First-principles data

| Compound | Case | Functional | Remark | Result |
|---|---|---|---|---|
| adlayer of dmbd on Al-terminated RuAl(100) | 1.61 nm² cell, dmbd: 2,3-dimethylbutadiene | rev-vdW-DF2 | not checked against measurements; a forced packing, past saturation; lies above a mixture of thinner and denser layers in rev-vdW-DF2 | integral adsorption energy per adsorbate at 3.1 nm⁻² (negative if bound) -1.24 eV |
| an adlayer of chd on Ru(10-15) | 1.35 nm² cell, chd: 1,3-cyclohexadiene | RPBE//rev-vdW-DF2 | not checked against measurements; a forced packing, past saturation | integral adsorption energy per adsorbate at 3.7 nm⁻² (negative if bound) 0.10 eV |
| C6H6 adlayer on Si-terminated Mo3Si(110) | 1.35 nm² cell | rev-vdW-DF2 | not checked against measurements | integral adsorption energy per adsorbate at 0.7 nm⁻² (negative if bound) -0.53 eV; integral adsorption energy per adsorbate at 1.5 nm⁻² (negative if bound) -0.53 eV; integral adsorption energy per adsorbate at 2.2 nm⁻² (negative if bound) -0.55 eV; integral adsorption energy per adsorbate at 3.0 nm⁻² (negative if bound) -0.55 eV |
| Si-terminated C49-TiSi2(021) (unit cell with a < c < b) with an adsorbed layer of C6H6 | 1.9 nm² cell | optB88-vdW//rev-vdW-DF2 | not checked against measurements; at best metastable in rev-vdW-DF2 | integral adsorption energy per adsorbate at 2.6 nm⁻² (negative if bound) -0.51 eV |
| adsorption layer of PF3 on the molybdenum/nitrogen-terminated (001) facet of beta-phase Mo2N | 1.08 nm² cell | rev-vdW-DF2 | not checked against measurements; a forced packing, past saturation | integral adsorption energy per adsorbate at 6.5 nm⁻² (negative if bound) -0.92 eV |
| an adlayer of C6H6 on W(110) | 1.78 nm² cell | optB88-vdW//rev-vdW-DF2 | not checked against measurements | integral adsorption energy per adsorbate at 0.6 nm⁻² (negative if bound) -2.36 eV; integral adsorption energy per adsorbate at 1.1 nm⁻² (negative if bound) -2.32 eV; integral adsorption energy per adsorbate at 1.7 nm⁻² (negative if bound) -2.27 eV; integral adsorption energy per adsorbate at 2.2 nm⁻² (negative if bound) -2.22 eV; integral adsorption energy per adsorbate at 2.8 nm⁻² (negative if bound) -1.70 eV |
| CO on Ni(111) | 0.85 nm² cell | r2SCAN+rVV10//rev-vdW-DF2 | not checked against measurements; a forced packing, past saturation | integral adsorption energy per adsorbate at 15.3 nm⁻² (negative if bound) -1.53 eV |
| CH3 on Mo(321) | 1.11 nm² cell | r2SCAN+rVV10//rev-vdW-DF2 | the surface itself rearranges | integral adsorption energy per adsorbate at 12.6 nm⁻² (negative if bound) -1.83 eV; integral adsorption energy per adsorbate at 13.5 nm⁻² (negative if bound) -1.71 eV |
| an adlayer of PF3 on Al/Co-terminated CoAl(110) | 0.91 nm² cell | RPBE//rev-vdW-DF2 | not checked against measurements | integral adsorption energy per adsorbate at 1.1 nm⁻² (negative if bound) -1.34 eV; integral adsorption energy per adsorbate at 2.2 nm⁻² (negative if bound) -1.35 eV; integral adsorption energy per adsorbate at 3.3 nm⁻² (negative if bound) -1.29 eV; integral adsorption energy per adsorbate at 4.4 nm⁻² (negative if bound) -1.26 eV; integral adsorption energy per adsorbate at 5.5 nm⁻² (negative if bound) -0.75 eV |
| RhAl(110) slab with Al/Rh termination and an AlCl adsorbate layer | 1.01 nm² cell | RPBE//rev-vdW-DF2 | not checked against measurements; the surface itself rearranges | integral adsorption energy per adsorbate at 9.9 nm⁻² (negative if bound) -1.89 eV; integral adsorption energy per adsorbate at 10.9 nm⁻² (negative if bound) -1.65 eV |
| an adlayer of CH3 on Al/Ni-terminated NiAl(110) | 0.94 nm² cell | optB88-vdW//rev-vdW-DF2 | not checked against measurements; the surface itself rearranges; at best metastable in rev-vdW-DF2; a forced packing, past saturation | integral adsorption energy per adsorbate at 12.8 nm⁻² (negative if bound) -1.08 eV |
| N(CH3)3 adsorbed on Al-terminated θ-CuAl2(001) | 1.46 nm² cell | optB88-vdW//rev-vdW-DF2 | not checked against measurements | integral adsorption energy per adsorbate at 0.7 nm⁻² (negative if bound) -1.04 eV; integral adsorption energy per adsorbate at 1.4 nm⁻² (negative if bound) -0.99 eV; integral adsorption energy per adsorbate at 2.1 nm⁻² (negative if bound) -0.96 eV; integral adsorption energy per adsorbate at 2.7 nm⁻² (negative if bound) -0.93 eV |
| CO adlayer on Si-terminated NbSi2(10-12) | 1.53 nm² cell | optB88-vdW//rev-vdW-DF2 | not checked against measurements; the surface itself rearranges; at best metastable in rev-vdW-DF2; a forced packing, past saturation | integral adsorption energy per adsorbate at 13.7 nm⁻² (negative if bound) -0.56 eV |
| Mo/Si-terminated tetragonal MoSi2(110) surface with an adsorbed CO layer | 1.25 nm² cell | RPBE//rev-vdW-DF2 | not checked against measurements | integral adsorption energy per adsorbate at 0.8 nm⁻² (negative if bound) -1.62 eV; integral adsorption energy per adsorbate at 2.4 nm⁻² (negative if bound) -1.63 eV; integral adsorption energy per adsorbate at 5.6 nm⁻² (negative if bound) -1.66 eV; integral adsorption energy per adsorbate at 6.4 nm⁻² (negative if bound) -1.46 eV; integral adsorption energy per adsorbate at 8.0 nm⁻² (negative if bound) -1.12 eV; integral adsorption energy per adsorbate at 11.2 nm⁻² (negative if bound) -0.66 eV |
| COD overlayer on Ir(111) | 1.61 nm² cell, cod: 1,5-cyclooctadiene | r2SCAN+rVV10//rev-vdW-DF2 | not checked against measurements; a forced packing, past saturation | integral adsorption energy per adsorbate at 3.7 nm⁻² (negative if bound) -1.55 eV; integral adsorption energy per adsorbate at 4.3 nm⁻² (negative if bound) -0.79 eV; integral adsorption energy per adsorbate at 5.0 nm⁻² (negative if bound) 0.82 eV |
| AlF on Rh(211) | 1.07 nm² cell | RPBE//rev-vdW-DF2 | not checked against measurements; the surface itself rearranges | integral adsorption energy per adsorbate at 16.9 nm⁻² (negative if bound) -2.76 eV |